DFT results

r²SCAN run on BaPdCd (space group P63/mmc) finished: theoretical density = 6.72 g/cc, ΔE vs. competing phases = 22 meV per atom, cohesive energy per atom = 2.94 eV atom⁻¹, total DOS at the Fermi energy = 0.41 per eV per atom